Simulation summary

K2NaSb (P63mc, No. 186); DFT-PBEsol; hole mass (harmonic mean over directions) 0.980 m_e
potassium tantalum oxide (R-3, No. 148); PW91; hole mass (harmonic mean over directions) 2.292 m_e
Pb3S2Se (P-3m1, No. 164); DFT-PBE (remark: doubtful); hole mass (harmonic mean over directions) 0.151 m_e
NaH4N3C3O4 (P-1, No. 2); PBE+D3(BJ) (remark: doubtful); hole mass (harmonic mean over directions) 6.689 m_e
ordered Cs2Sn0.5Ge0.5Cl6 (R-3m, No. 166); DFT-PBEsol (remark: doubtful); hole mass (harmonic mean over directions) 2.170 m_e
Sn3S5Se (Cm, No. 8); PBE+D3(BJ) (remark: doubtful); hole mass (harmonic mean over directions) 0.807 m_e
ordered AlSb0.5P0.1As0.4 (P1, No. 1); DFT-PBEsol; hole mass (harmonic mean over directions) 0.345 m_e; energy of mixing from Al5P3As2 and Al5Sb3As2 in the Imm2 structure 10.40 meV/atom
2H-tin(IV) sulfide, 2D sheet, number of layers: 4; DFT (LDA); hole mass (harmonic mean over directions) 1.716 m_e
Sn2Ge2S3Te (Pm); rev-vdW-DF2; hole mass (harmonic mean over directions) 0.923 m_e
ordered Sc0.5Al0.5N (P-4m2, No. 115); revTPSS; hole mass (harmonic mean over directions) 1.904 m_e; energy of mixing from AlN and ScN in the F-43m structure 117.3 meV/atom
Sn2GeS2Se4 (Cm, No. 8); r2SCAN+D3(BJ) (remark: doubtful); hole mass (harmonic mean over directions) 1.802 m_e
ordered Sn0.5Si0.25Ge0.25O2 (Immm, No. 71); DFT-PBEsol; hole mass (harmonic mean over directions) 1.335 m_e; shear modulus (Hill average) 113.8 GPa; Young's modulus (Hill average) 292.0 GPa; highest zone-centre vibration of the computed cell 800.4 cm⁻¹; energy of mixing from SnGeO4 and SnSiO4 in the Cmmm structure 2.639 meV/atom
BiSbSe2Te (C2/m, No. 12); PBE+D3 (remark: doubtful: the gap is so narrow that the bands may be inverted); hole mass (harmonic mean over directions) 0.100 m_e
Cs3TlSn2Cl12 (P-4m2, No. 115); DFT-PBEsol (remark: doubtful); hole mass (harmonic mean over directions) 1.706 m_e
AlIn5P5As (P1, No. 1); DFT-PBE; hole mass (harmonic mean over directions) 0.172 m_e; energy of mixing from In6P5As and Al6P5As in the R3 structure 5.613 meV/atom
Li2SrNb2O7 (Cmcm, No. 63); r2SCAN+rVV10; hole mass (harmonic mean over directions) 2.704 m_e